Calculated properties

Compound  Case  Functional  Remark  ΔE per added molecule (3.58 → 4.09 molecules/nm², ΔE < 0 favorable) [eV]  ΔE per added molecule (4.09 → 4.77 molecules/nm², ΔE < 0 favorable) [eV]
Mo(110) (clean surface)  ordered monolayer of the thiol C6H6S (R-SH → RS* + ½ H2, R = phenyl)  r²SCAN+rVV10 on rev-vdW-DF2 geometries  not checked against measurements; a small difference, which magnifies errors; at one density or more, a ring has leant over, and binds through its carbons  -2.9  -2.8